Computed values

Ag$_2$CuTaS$_4$ (space group P$\bar{4}$2m), temperature: 300
functional: Boltzmann equation in the hybrid HSE06
orientationally averaged κ$_{ph}$ at T = 300 K from the BTE with HSE06 force constants: 2.88 W/m·K
HSE06 lattice thermal conductivity along the least conductive direction at 300 K: 2.55 W/m·K
ratio of the largest to the smallest principal lattice thermal conductivity at 300 K calculated with the HSE06 hybrid functional: 1.4
mean relative phonon linewidth at 300 K (HSE06): 4.4 %
coherence fraction κ$_C$/κ$_L$ at 300 K (HSE06, BTE): 2.54 %